First-principles data

| compound | space group | system | theory | result |
|---|---|---|---|---|
| orthorhombic MgHf2O5 | Cmcm | - | DFT (PBEsol) | longest center-to-vertex distance in the O coordination polyhedron 2.263 Å |
| orthorhombic Ga2AlAs3 | Imm2 | -0.75% (001) biaxial strain | HSE06@PBE | theoretical minimum direct energy gap 1.742 eV |